Calculated properties

Within transition-state theory on r2SCAN+rVV10, tricarbonyl(trimethylenemethane)ruthenium adsorbed on a full inhibitor layer of 2,2,6,6-tetramethyl-3,5-heptanedione (enol) (bound by Hthd → C11H19O2* + ½ H2; 1.7 per nm²) on bare TiN(100) (1.78 nm² cell) (remark: not checked against measurements; with estimated vibrations) is found to have a log10 of the molecular desorption rate constant in s⁻¹ at 150 °C of 12.8.
(cyclopentadienyl)trimethoxohafnium adsorbed on a full inhibitor layer of butanethiol (bound by BuSH → C4H9S* + ½ H2; 6.1 per nm²) on bare (110) face of tungsten (1.48 nm² cell) was studied in optB88-vdW//r2SCAN+rVV10 (remark: not checked against measurements), where its molecular E_ads, negative for exothermic adsorption equals -0.59 eV.
The reaction O-H* + Hf(MeCp)2Me(OMe) → O-Hf(MeCp)2(OMe)* + CH4 (Hf(MeCp)2Me(OMe) = methoxo(methyl)bis(methylcyclopentadienyl)hafnium) at a full inhibitor layer of ethanol (bound by EtOH + OH* → C2H5O* + H2O; 5.9 per nm²) on amorphous HfO2 film surface with an areal OH density of 6.7/nm² (1.19 nm² cell) was studied in r2SCAN+rVV10 (remark: not checked against measurements; a surface atom is drawn up, over an unknown barrier; one patch of a glass that a learned potential made), where its ΔE, separated reactants → adsorbed products equals -0.07 eV and its overall energy change of reaction from isolated reactants to isolated products equals 0.13 eV.
The reaction F* + MoOCl4 → Cl* + MoOFCl3 on fluorine-functionalized amorphous SiO2 at a coverage of 4.1 F/nm² (1.45 nm² cell, gas at 10 Pa) was studied in transition-state theory on optB88-vdW//r2SCAN+rVV10 (remark: r2SCAN+rVV10 missed its lab check on sticking probabilities; a higher saddle may lie on the way; one patch of a glass that a learned potential made; the slab has a lower form), where its Arrhenius activation energy of the reaction from the adsorbed state at 250 °C equals 1.34 eV, its common logarithm of the forward reaction rate coefficient (per second, from the adsorbed state) at 250 °C equals -0.9, its base-10 logarithm of the reverse rate coefficient in s⁻¹ at 250 °C equals 6.2 and its log10 of the probability of reaction per gas-surface collision at 250 °C equals -10.6.
Within transition-state theory on optB88-vdW//r2SCAN+rVV10, HfCl4 adsorbed on a full inhibitor layer of (dimethylamino)dimethyl(octyl)silane (bound by SiMe2(nOct)(NMe2) → SiC12H28N* + ½ H2; 1.9 per nm²) on bare (0001) face of ruthenium (1.57 nm² cell) (remark: not checked against measurements; it binds more strongly between the inhibitors; the inhibitors move aside, over an unknown barrier; with estimated vibrations) is found to have an activation energy for molecular desorption from the Arrhenius equation at 250 °C of 0.81 eV, a log10 of the molecular desorption rate constant in s⁻¹ at 150 °C of 6.8, a log10 of the molecular desorption rate constant in s⁻¹ at 250 °C of 8.7 and a log10 of the molecular desorption rate constant in s⁻¹ at 350 °C of 9.9.